Computed values

Crystal & System & Theory & Highest harmonic wavenumber [cm-1] \\
\hline
Pd(SO4)2(H2O)2²⁻ (aq) & square planar, singlet, ligand bound by 2 sulfuryl O; ligand, in any protonation state: sulfate & B3LYP-D4/C-PCM with no outer waters & 3763 \\
Co(C2H8N2)3²⁺ (aq) & octahedral, quartet, ligand bound by 6 amine N; ligand, in any protonation state: ethylenediamine & B3LYP-D4/C-PCM with no outer waters & 3554 \\
Ta(C4H3O6)(OH)4²⁻ (aq) & distorted octahedral, singlet, ligand bound by 1 alcohol O and 1 carboxyl O, protonated at alcohol O; ligand, in any protonation state: L-tartrate & B3LYP-D4/C-PCM with no outer waters & 3840 \\
Fe(C3H4N2)2(OH)(H2O)3²⁺ (aq) & octahedral, sextet, ligand bound by 2 ring N, protonated at ring N ×2; ligand, in any protonation state: pyrazole & B3LYP-D4/C-PCM with no outer waters & 3815 \\